Calculated properties

BeZn4STe4 in I-4
functional: r2SCAN
formation energy per atom: -0.61 eV/atom

HfTaPt4 in Pmmm
functional: PBEsol
formation energy per atom: -0.89 eV/atom

Zr3Pd4As4 in I-42m
functional: HSE06
formation energy per atom: -0.93 eV/atom

NiSiGe in F-43m
functional: RPA@r2SCAN
formation energy per atom: -0.13 eV/atom

MnGeF6 in P-1
functional: HSE06
formation energy per atom: -2.74 eV/atom

In4TeSeS2 in R3m
functional: vdW-DF3-opt2
formation energy per atom: -0.47 eV/atom

Ga2BiAsO8 in Cmmm
functional: LDA
formation energy per atom: -1.50 eV/atom

Ti2RuAl in Immm
functional: MS2
formation energy per atom: -0.50 eV/atom

BaCu3 in R-3m
functional: PET-OMat-S (machine-learned potential)
formation energy per atom: -0.04 eV/atom

GeSe2O6 in P2_1/c
functional: SevenNet-l3i5 (machine-learned potential)
formation energy per atom: -1.04 eV/atom

KAg2RhF6 in R-3
functional: PBEsol
formation energy per atom: -1.54 eV/atom

Sc4Si3 in I-43d
functional: PBEsol
formation energy per atom: -0.77 eV/atom

SrCuBiTe3 in P2_1/m
functional: r2SCAN
formation energy per atom: -0.76 eV/atom

TiIrBi in F-43m
functional: LDA
formation energy per atom: -0.44 eV/atom

Ba3SiO5 in I4/mcm
functional: LDA
remark: doubtful: it includes the strain energy of another functional's geometry
formation energy per atom: -3.33 eV/atom

CaNi3ZnAl in P2/m
functional: PET-OMat-S (machine-learned potential)
formation energy per atom: -0.37 eV/atom